Calculated properties

With DFT-PBEsol, we obtain for O at the (10-11)[1-210] symmetric tilt boundary in hexagonal close-packed Ru (1.52 solute atoms per nm²) (remark: the same calculation in r2SCAN missed its lab check) a segregation energy at the most favorable segregation site, referenced to the lowest-energy bulk Ru site (negative means segregation is favorable) of -0.88 eV.